DFT results

Crystal	Case	Theory	Remark	Result
vacant O site with hydrogen introduced, located close to where amorphous Al2O3 meets the (001) face of bixbyite In2O3	depth in a-Al2O3 = 0.1 Å, relative to interface 1	HISS	one site in one model; a nearby site is lower; a lower state of another sort isn't counted; a lower structure may be missing; the passivant doesn't stay bonded at the defect; not checked against measurements	passivation reaction energy with respect to H2 molecules, with the Fermi level at midgap of bixbyite In2O3 (negative = exothermic) -1.95 eV
C dangling bond (backed by three Si) with added H near the interface of nitrided SiO2 on the polar faces of 4H-SiC	1.0 Å into the 4H-SiC from interface 2, the C face, (000-1), of 4H-SiC against nitrided SiO2	DFT-r2SCAN	one site in one model; a lower structure may be missing; the same calculation in HSE06 missed its lab check	ΔE_rxn of passivation by atom exchange with molecular H2 (< 0 if exothermic, mid-gap Fermi level in 4H-SiC) -1.94 eV